Compound  Space group  Case  Functional  Remark  Net p spin on the atom (in its PAW sphere) [electrons]
monoclinic ZrO2  P21/c  Si on Zr's site next to Sr on Zr's site, charge -1, spin 1/2, about C1 symmetry, nucleus: O with 3 Zr at 2.03 to 2.14 Å, 2.68 Å from the atom with the most spin  DFT-HSE06  this charge is never the stable one  0.026
alpha-Al2O3  R-3c  La on Al's site next to Si on Al's site, charge 0, spin 1/2, about C1 symmetry, nucleus: O with 2 Al at 1.71 to 1.80 Å and 1 La at 2.09 Å, 2.35 Å from the atom with the most spin  DFT-HSE06  this charge is never the stable one  0.066
wurtzite gallium(III) nitride  -  N-site As complexed with Ga-site B, charge +1, spin 1/2, about Cs symmetry, nucleus: N with 1 B at 1.57 Å and 3 Ga at 2.01 to 2.06 Å, 2.87 Å from the atom with the most spin, mean of 3 alike  DFT-HSE06  -  0.062
monoclinic hafnium dioxide  P21/c, monoclinic  Hf-site Sr complexed with an interstitial Cu atom, charge 0, spin 1/2, about C1 symmetry, nucleus: O with 1 Cu at 1.92 Å and 3 Hf at 2.13 to 2.20 Å, 1.92 Å from the atom with the most spin  DFT-HSE06  -  0.079